* non-crystalline In–Ga–Zn oxide with [In]:[Ga]:[Zn] = 1:2:1, O vacancy holding one H (charge 0; as H on metal; the missing O was bonded to 1 In, 1 Ga and 1 Zn; nearest metals Ga at 1.8 Å, Zn at 2.2 Å, In at 2.5 Å, Zn at 3.2 Å and Ga at 3.2 Å): HSE06 (remark: not checked against measurements; a learned potential made the glass) energy relative to the average of the two neighboring charge states (positive if this form is never stable) 0.69 eV
* amorphous Ga-Zn oxide (Ga:Zn = 1:5), O vacancy holding one H (charge 0; as H on metal; the missing O was bonded to 1 Ga and 2 Zn; nearest metals Ga at 1.8 Å, Zn at 1.9 Å, Zn at 1.9 Å, Zn at 3.2 Å and Zn at 3.3 Å): HSE06 (remark: not checked against measurements; a learned potential made the glass; it may ionize in a larger cell) energy relative to the average of the two neighboring charge states (positive if this form is never stable) 0.52 eV
* InGaZnO₄ (amorphous), interstitial H (charge 0; as H on metal; nearest metals Zn at 1.7 Å, Zn at 2.7 Å, Zn at 2.8 Å, Ga at 2.9 Å and Zn at 3.0 Å): HSE06 (remark: not checked against measurements; a learned potential made the glass) E(q) − ½[E(q−1) + E(q+1)], positive when this form is never stable, hydride only at -1 2.08 eV